DFT results

compound & symmetry & functional & result \\
\hline
Na2LaScTe4 & P2/m & r²SCAN+rVV10 & electron mass (along b) 0.50 m_e; electron mass (normal to the bc plane) 0.66 m_e; electron mass (along c) 1.2 m_e \\
Sc11Sb3O24 & P1, No. 1 & r²SCAN & electron mass (at 7° from [110]) 0.88 m_e; electron mass (at 6° from [1−10]) 1.3 m_e; electron mass (at 8° from the normal to the ab plane) 2.5 m_e \\
Sr3La2UAs6 & C2/m, No. 12 & r²SCAN+rVV10 & electron mass (along b) 21 m_e; electron mass (at 16° from a) 22 m_e; electron mass (at 16° from the normal to the ab plane) 28 m_e \\
CsCO2N5 & C2/c & r²SCAN & electron mass (at 8° from [101]) 25 m_e; electron mass (along b) 28 m_e \\
RbKCdCl4 & I4mm & r²SCAN+rVV10 & electron mass (in the ab plane) 0.42 m_e; electron mass (along c) 0.95 m_e \\
K2RuONI5 & Pnma, No. 62 & r²SCAN+rVV10 & electron mass (along b) 0.78 m_e; electron mass (along c) 0.84 m_e; electron mass (along a) 1.3 m_e \\
NiCo2Mn3(PO4)6 & P1, No. 1 & r²SCAN+U & electron mass (at 16° from [1−10]) 1.1 m_e; electron mass (at 16° from the normal to the ab plane) 1.1 m_e; electron mass (at 3° from [110]) 1.2 m_e \\
BiRhBr6 & C2, No. 5 & r²SCAN+rVV10 & electron mass (at 8° from [101]) 0.75 m_e; electron mass (along b) 2.6 m_e; electron mass (at 6° from [10−1]) 5.0 m_e \\
NaBrO2·3H2O & P-1 & r²SCAN+rVV10 & electron mass (at 5° from a) 0.56 m_e; electron mass (at 15° from b) 6.4 m_e \\
Cs3Ge2Br4Cl3 & Imm2, No. 44 & r²SCAN+rVV10 & electron mass (along c) 0.081 m_e; electron mass (along a) 1.1 m_e \\
Na2BaOS & Cmcm, No. 63 & r²SCAN & electron mass (along c) 0.36 m_e; electron mass (along a) 0.41 m_e; electron mass (along b) 0.71 m_e \\
C7H3O2N2Cl & P-1 & r²SCAN+rVV10 & electron mass (at 4° from [011]) 7.5 m_e; electron mass (at 13° from [11−1]) 21 m_e \\